First-principles data

rev-vdW-DF2 predicts that AlH(CH₃)₂I* + TiI₃* → Al(CH₃)₂I* + TiHI₃* on Al₃Ti(110) (Al termination) (remark: the saddle is only one stage's, and another may be higher; the barrier may be far too high, as the path may not begin at the reactant's lowest pose; DFT didn't follow the whole path) has a stretched Al-H bond length in the TS geometry (bond breaking) of 1.72 Å, a r(H···Ti) of the newly forming bond in the transition structure of 3.75 Å, an imaginary frequency of the transition state (magnitude, rigid slab) of 21 1/cm, a net Bader charge of the adsorbate at the transition state of -1.58 e and a change in forward activation energy on including zero-point energy of 0.02 eV.